DFT results

pristine Ru(0001), bis(ethylcyclopentadienyl)ruthenium adsorbed on a full inhibitor layer of ethanethiol (bound by EtSH → C2H5S* + ½ H2; 6.3 per nm²), 1.57 nm² supercell by optB88-vdW//r²SCAN+rVV10 (remark: not checked against measurements) => adsorption energy for molecular (undissociated) adsorption, negative if favorable -0.87 eV
non-crystalline InGaZnO4, Ga atom (neighbours O at 1.82, 1.85, 1.86 and 1.88 Å; nearest metal Ga at 2.85 Å; 4.36 Å from the defect) at an O vacancy (charge +1; the missing O was bonded to 1 In, 1 Ga and 1 Zn; nearest metals Ga at 1.8 Å, In at 2.1 Å, Zn at 2.7 Å, Zn at 3.0 Å and Ga at 3.4 Å) by r2SCAN (remark: a learned potential made the glass; this form is never the stable one in HSE06) => s-like net spin within the atom's PAW radius 0.004 electrons, p-projected spin density integrated over the atomic PAW sphere 0.004 electrons, net spin of d character in the atom's projector augmented-wave sphere 0.002 electrons
quartz (SiO2) (P3221, No. 154), (C_Si–O_i) defect complex, charge +1, spin 1/2, about C1 symmetry, nucleus: Si with 4 O at 1.60 to 1.61 Å, 3.51 Å from the atom with the most spin by PBEsol on HSE06 geometries (remark: the isotropic part lacks core polarization) => ²⁹Si isotropic hyperfine coupling constant 0.39 MHz, silicon-29 dipolar hyperfine coupling constant (A∥ − A_iso)/2 -0.31 MHz
SrBi3 (Pm-3m), r2SCAN structure by PBEsol (remark: without dispersion, so weakly bound layers or chains may lie too far apart) => average carrier speed at the Fermi level 10.8 ×10⁵ m/s
silyl-transfer reaction Al(C2H5)3 + Si2H6 → Al(C2H5)2(SiH3) + SiH3CH2CH3 in the gas phase by ωB97X-D3(BJ) => r_Al–Si (new bond in product 1) 2.45 angstrom, MBO of the newly formed Al–Si bond in product 1 0.93, net atomic charge of Al in the first product by Hirshfeld partitioning 0.49 e, Si-C distance (new bond, second product) 1.87 angstrom, Si–C Mayer bond order in the second product (new bond) 1.06, partial atomic charge of silicon in the second product (Hirshfeld method) 0.30 e
decomposition of adsorbed CH3CH2CHC to adsorbed CH3CHCHC and adsorbed H on silicon-terminated TiSi(210) (indexed with b < c < a) by rev-vdW-DF2 => r(C···H) of the scissile bond in the transition structure 1.62 angstrom, abs(ν_imag) at the TS, rigid slab 650 cm⁻¹, net atomic Bader charges summed over the adsorbate in the transition state -1.68 e, ZPE correction to E_a,fwd -0.13 eV
a-Al2O3 with an OH site density of 7.2 sites/nm², reaction Mo(CO)6 → Mo(CO)5* + CO at a full inhibitor layer of butyltrihydroxysilane (bound by Si(nBu)(OH)3 + OH* → SiC4H11O3* + H2O; 3.6 per nm²), 1.11 nm² supercell by optB88-vdW//r²SCAN+rVV10 (remark: not checked against measurements; a higher saddle may lie on the way; an unconfirmed saddle; one patch of a glass that a learned potential made; the slab has a lower form) => apparent activation energy relative to the separated reactants 1.39 eV
the Σ37 (610)[001] symmetric tilt grain boundary in fcc Ir by RPBE (remark: the same calculation in r2SCAN missed its lab check) => grain-boundary energy, γ_GB 1.726 J/m²
interstitial O in the stack W(110)/amorphous Al2O3/W(110), with 6.2 additional O/nm², 8.6 Å off the electrode's outermost plane at interface 1, located in a-Al2O3, 8.8×10¹³ per cm² by LAK (remark: one site in one model; includes a wider rearrangement of the stack; a lone defect's would differ; only one void was searched; not checked against measurements) => defect formation energy for electrons exchanged with the electrode Fermi level, with respect to O2 molecules -3.91 eV
cobalt silicide CoSi2 (Fm-3m, No. 225), Ag_i center by PBEsol + defect scattering theory (remark: not checked against measurements) => dilute-limit defect resistivity per at.% 8.66 μΩ cm per at.%
substitutional Br at the Si site 0.4 Å below the Sc-terminated ScSi(010) surface, axes c < a < b, Br relaxes off the site by r²SCAN+rVV10 on rescaled rev-vdW-DF2 geometries (remark: the same calculation in rev-vdW-DF2 missed its lab check on pure metals) => Br_Si defect formation energy with chemical potentials fixed by gas-phase HBr minus ½ H2 for Br and the elemental solid for Si -1.48 eV, impurity segregation energy, E(this site) − E(same site type 5.4 Å deep) -2.95 eV
3C-SiC, Ru_C center, with 1 × 10²⁰ cm⁻³ of charge-neutral defects by PBEsol (partly with r²SCAN force constants) + T-matrix and Boltzmann transport (remark: the same calculation in r2SCAN missed its lab check; from a small supercell, whose images affect the defect strongly) => average inverse relaxation time for phonon-defect scattering at 2 THz (force-constant change ΔK only) 0.22 ns⁻¹, average inverse relaxation time for phonon-defect scattering at 3 THz (force-constant change ΔK only) 1.3 ns⁻¹, average inverse relaxation time for phonon-defect scattering at 4 THz (force-constant change ΔK only) 6.5 ns⁻¹, average inverse relaxation time for phonon-defect scattering at 6 THz (force-constant change ΔK only) 73 ns⁻¹, average inverse relaxation time for phonon-defect scattering at 8 THz (force-constant change ΔK only) 150 ns⁻¹, average inverse relaxation time for phonon-defect scattering at 12 THz (force-constant change ΔK only) 100 ns⁻¹
5-coordinated surface site of GaF3 (01-12), reaction Ga* + 3 F* + 2 Hacac(g) → Ga vacancy + GaF(acac)2(g) + 2 HF(g) at a top Ga atom (originally bonded to 5 F), 2.01 nm² surface cell by ωB97M-V//r²SCAN+rVV10 (remark: r2SCAN+rVV10 missed its lab check on which materials etch) => overall ΔE per removed atom 3.37 eV
Sb substituting for one Nb atom at a depth of 4.6 Å in Nb(110) by r²SCAN+rVV10 on rescaled rev-vdW-DF2 geometries (remark: the same calculation in rev-vdW-DF2 missed its lab check on pure metals) => ΔE for host + SbH3(g) → host with Sb in place of one Nb + 3/2 H2(g) + Nb(s) -2.53 eV
gas-phase DEA reaction e⁻ + IO → O + I⁻ by PBE0-D3(BJ)//ωB97X-D3(BJ) (remark: not checked against measurements) => thermodynamic threshold (T = 0 K) -0.68 eV
a single W adatom on graphene by rev-vdW-DF2 (remark: the same calculation in r2SCAN+rVV10 missed its lab check on barriers; functionals disagree on its spin) => E_a for hopping along the fast-diffusion direction 0.026 eV
NiAl (Pm-3m), Pt migration by the vacancy mechanism, on Ni's site, paired with a vacancy of Ni by optB86b-vdW on r²SCAN geometries (remark: the same calculation in r2SCAN missed its lab check) => activation energy of diffusion at a fixed vacancy concentration 2.65 eV
otherwise H-covered Ge(110), reaction Cl* + H* → HCl(g) (recombinative desorption) at two bonded surface atoms (Ge-Cl and Ge-H), 1.36 nm² cell by rev-vdW-DF2//r²SCAN+rVV10 (remark: not checked against measurements) => net reaction energy to the desorbed, separated products 1.72 eV, reaction energy, final state = products on the surface before desorption 1.51 eV, product desorption energy 0.21 eV
polar orthorhombic (Pca21) Hf0.5Zr0.5O2 with Ga on 12.5% of the cation sites and compensating vacancies on 3.12% of the O sites, (001) film at +2% biaxial strain, one quasi-random Hf14Zr14Ga4O62 cell, single domain, axis 1 the long one and 3 along the polarization as counted from fluorite by r²SCAN+rVV10 (remark: not checked against measurements; the polar phase is strongly distorted) => C44 67 GPa, C55 30 GPa, C66 66 GPa
lone Mo adatom on the Zr-alloyed Cu(100) surface, with Zr in 25% of top-layer sites by r²SCAN+rVV10 (remark: functionals disagree on its spin; the added element's arrangement is assumed) => d_min(adatom–Cu) at the saddle point of the lowest-energy hopping path 2.37 angstrom, h_TS of the easiest hop (zero at the clean surface's outermost atom) 1.26 angstrom, net Bader charge at the saddle point of the lowest-energy hopping path -0.43 e, magnitude of the adatom's Hirshfeld spin moment at the transition state of the lowest-barrier hop 0.00 Bohr magnetons
amorphous In-Ga-Zn-O (In:Ga:Zn = 1:1:2), Ga atom (with a share of the trapped electrons; neighbours O at 1.83, 1.85 and 1.87 Å; nearest metal Ga at 2.56 Å; 1.56 Å from the defect) at an O vacancy (charge 0; the missing O was bonded to 1 In and 2 Ga; nearest metals Ga at 1.5 Å, Ga at 1.6 Å, In at 2.3 Å, Zn at 3.1 Å and Ga at 3.4 Å) by r2SCAN (remark: not checked against measurements; a learned potential made the glass; with the core hole its sign may differ) => initial-state ΔBE(Ga 1s) vs. the Ga mean in the defect-free film 0.05 eV, initial-state Ga 1s core-level binding energy shift relative to the same atom in the defect-free structure 0.29 eV
an O vacancy holding one H in amorphous In-Zn oxide (In:Zn = 1:2), charge +1, with H bonded to In at 1.84 Å, Zn at 1.87 Å, and 2.45 Å from the nearest O by r2SCAN (remark: a learned potential made the glass; this method's wavenumbers just missed their lab check) => frequency of the highest harmonic H mode 1481 cm⁻¹, Bader charge of H -0.45 e
the gas-phase dissociative ionization e⁻ + SiCl2(OiPr) → SiCl(OiPr) + Cl⁺ + 2 e⁻ by r²SCAN-D4//ωB97X-D3(BJ) (remark: not checked against measurements) => thermodynamic threshold (T = 0 K) 16.04 eV
baddeleyite (ZrO2), (C_O–H_i) defect complex, charge 0, spin 1/2, on the O site with 3 Zr at a mean 2.09 Å, about C1 symmetry, nucleus: O with 4 Zr at 2.14 to 2.27 Å, 2.63 Å from the atom with the most spin by PBEsol on HSE06 geometries (remark: this charge is never the stable one) => isotropic part of the ¹⁷O hyperfine tensor -6.64 MHz, ¹⁷O anisotropic hfi parameter (A∥ − a)/2 -4.78 MHz, ¹⁷O NQCC -0.73 MHz, net spin within the atom's Voronoi cell 0.030 electrons